Simulation summary

- hexagonal TaN (space group P6_3/mmc, #194): WC (remark: doubtful) average Fermi velocity 4.059 10⁵ m/s
- orthorhombic Bi (space group Pnma, #62), at p = 2 GPa: DFT (PBEsol) average Fermi velocity 6.436 10⁵ m/s
- tetragonal Ni3Zn (space group I4/mmm, #139): r2SCAN meta-GGA average Fermi velocity 2.646 10⁵ m/s, spin polarization around the Fermi energy -65.55 %, Hill-averaged shear modulus G_H 79.88 GPa, Young's modulus (Voigt–Reuss–Hill average) 210.4 GPa, C11 253.2 GPa, C12 153.2 GPa
- tetragonal SiPd2 (space group I4/mmm, #139), sheared by +3.38% between the [100] and [001] axes: LDA+SOC (remark: doubtful) average Fermi velocity 7.584 10⁵ m/s
- tetragonal InBi (space group P4/mmm, #123), at p = 2 GPa: HSE06 hybrid DFT (remark: doubtful) average Fermi velocity 10.21 10⁵ m/s
- rhombohedral HoInSe2 (space group R-3m, #166): DFT (PBEsol) average Fermi velocity 0.534 10⁵ m/s, spin polarization around the Fermi energy -88.70 %, maximum local spin moment 3.700 μB
- LiBi (space group P63/mmc): r2SCAN meta-GGA average Fermi velocity 6.458 10⁵ m/s, relative total energy (P4/mmm phase taken as zero) 197.2 meV atom⁻¹
- tetragonal MgGa2 (space group I4/mmm, #139): DFT (PBEsol) (remark: doubtful) average Fermi velocity 10.95 10⁵ m/s
- hexagonal HfN (space group P6_3/mmc, #194), uniaxial ε_[0001] = -2.25%, ε_⊥ = 0: DFT (PBEsol) (remark: doubtful) average Fermi velocity 5.162 10⁵ m/s
- tetragonal ordered GaTe0.5S0.5 (space group P4/mmm, #123), at p = 3 GPa: DFT (PBEsol) average Fermi velocity 9.140 10⁵ m/s
- cubic ZrAuCuIn (space group F-43m, #216): TPSS (remark: doubtful) average Fermi velocity 6.209 10⁵ m/s
- Mn2SeTe (space group P3m1): DFT (PBEsol) (remark: not the ground state) average Fermi velocity 1.378 10⁵ m/s, spin polarization around the Fermi energy -68.38 %, Hill-averaged shear modulus G_H 10.65 GPa, Young's modulus (Voigt–Reuss–Hill average) 29.43 GPa, C11 54.45 GPa, C12 34.16 GPa
- IrCo3 (space group Pm-3m): WC average Fermi velocity 2.594 10⁵ m/s, maximum local spin moment 1.645 μB
- orthorhombic BaSn (space group Cmcm, #63): TPSS average Fermi velocity 3.253 10⁵ m/s
- W2RuPt (space group P4/mmm): SCAN average Fermi velocity 6.963 10⁵ m/s
- rhombohedral Sr2IrGe (space group R3m, #160): DFT-LDA (remark: doubtful) average Fermi velocity 3.787 10⁵ m/s
- tetragonal NbS (space group P4/nmm, #129): DFT (PBEsol) (remark: doubtful) average Fermi velocity 4.642 10⁵ m/s
- cubic Ti3Sn (space group Pm-3m, #221): MS-B86bl (remark: doubtful) average Fermi velocity 1.859 10⁵ m/s
- cubic VRh3 (space group Pm-3m, #221), -1.6% biaxial strain parallel to (001): DFT-LDA average Fermi velocity 4.810 10⁵ m/s
- hexagonal In (space group P6_3/mmc, #194): SCAN (remark: doubtful) average Fermi velocity 14.25 10⁵ m/s
- rhombohedral Sb (space group R-3m, #166): rev-vdW-DF2 (remark: doubtful) average Fermi velocity 5.227 10⁵ m/s
- cubic ThPb (space group Pm-3m, #221): HSE06 hybrid DFT (remark: doubtful) average Fermi velocity 3.750 10⁵ m/s
- L12 Ni3Sn (space group Pm-3m), +1% biaxial strain in the (001) plane: r2SCAN meta-GGA average Fermi velocity 1.524 10⁵ m/s, strain-induced change in total energy 1.795 meV atom⁻¹, average in-plane normal stress (+ tensile, − compressive) 2.417 GPa
- rhombohedral AuInSTe (space group R3m, #160): HSE06 hybrid DFT (remark: doubtful) average Fermi velocity 4.248 10⁵ m/s